Calculated properties

MACE-MPA-0 (machine-learned potential) run on tetragonal ZrTiPb2O6 (I4mm) finished: volume = 14 Å³ per atom
DFT (PBE) run on rhombohedral ordered Sn0.5Ge0.5Te (R-3m) (remark: without LO-TO splitting) finished: highest zone-center phonon frequency = 136 cm⁻¹
HSEsol run on SnGeBi4Te8, sheet, +1% uniaxial strain in its plane, at right angles to a shortest lattice vector (remark: doubtful: the k-points may have missed a band edge, or a crossing of bands) finished: theoretical band gap = 0.4 eV
PBEsol+D3(BJ) run on Na2InGa (F-43m) finished: density of states within about 0.2 eV of the Fermi level = 0.178 states/eV per atom, mean Fermi velocity = 7.272 10⁵ m/s
GFN1-xTB (tight binding) run on SnGe3 (R3m), +1.5% shear strain between [0001] and [1-100] finished: energy relative to the unstrained cell = 0.477 meV/atom, shear stress = 0.375 GPa
DFT (PBEsol) run on AgCrSeTe (R3m), +3% biaxial strain in the (0001) plane finished: strain normal to the (0001) plane = -2.134 %
MS2 run on monoclinic ScCdS2Cl (P2/m) finished: theoretical smallest direct gap = 1.675 eV
DFT (PBE) run on rhombohedral ordered Cd0.5Zn0.5Te (R3m), +2% isotropic strain within the (0001) plane (remark: without LO-TO splitting) finished: highest zone-center phonon frequency = 163 cm⁻¹
SevenNet-0 (machine-learned potential) run on triclinic MnCuO2 (P-1), +1.5% uniaxial strain parallel to [001] finished: energy relative to the unstrained cell = 0.950 meV/atom, uniaxial stress, positive in tension = 1.809 GPa
GLLB-SC run on cubic ZnMgY4Se8 (F-43m), at 2 GPa finished: hole mass (harmonic mean over directions) = 0.501 m_e
PBE+rVV10L run on rhombohedral HgSiN2 (R-3m), at 2.5 GPa (remark: doubtful) finished: density of states within about 0.2 eV of the Fermi level = 0.079 states/eV per atom
SCAN run on tetragonal VTiTa3C5 (I4mm) (remark: doubtful: it includes the strain energy of another functional's geometry) finished: formation energy = -0.7 eV per atom